{"formula": "bare ruthenium(0001)", "case": "(dimethylamino)dimethyl(octyl)silane adsorbed, A = 1.57 nm² per cell", "xc": "r2SCAN+rVV10", "remark": "crowded by its periodic images", "closest approach of the molecule's N to any surface Ru atom [angstrom]": 2.34, "percentage elongation of the most stretched Si-N bond of the adsorbate [%]": 5, "net molecular charge in the adsorbed state (Bader partitioning) [e]": -0.01}